Computed values

Al2Sc [Fd-3m], Al on Sc's site paired with one Sc vacancy
functional: RPBE + transition-state theory with r2SCAN vibrations
remark: the same calculation in r2SCAN missed its lab check on diffusion in compounds
base-10 logarithm of the defect diffusivity in cm²/s at 300 °C: -11.9

hydroxylated monoclinic HfO2(001), with 7.6 bridging OH per nm², after adsorbing 0.9 HCl per nm², 1.05 nm² cell
functional: rev-vdW-DF2//r2SCAN+rVV10
vacuum level shift relative to the unmodified surface, referenced to the electrostatic potential deep in the slab: 0.06 eV

4H-SiC, nitrogen atom occupying a carbon lattice site next to the fluorine interstitial, 4H polytype, charge 0, on the C site with 4 Si at 1.89 Å, atom: N with 4 Si at 1.82 to 2.02 Å and 1 F at 2.21 Å, part of the defect
functional: DFT (r2SCAN)
QTAIM atomic charge of N in the ground state: -2.26 e

gaseous SnHCl, name: chlorohydridotin
functional: ωB97M-V//ωB97X-D3(BJ)
proportion of Sn 5p character in the vertically ionised molecular orbital: 37 %
proportion of H 1s character in the vertically ionised molecular orbital: 22 %
proportion of Sn 5s character in the vertically ionised molecular orbital: 20 %
proportion of Cl 3p character in the vertically ionised molecular orbital: 18 %
√⟨r²⟩ of the orbital emptied upon vertical ionization: 1.9 Å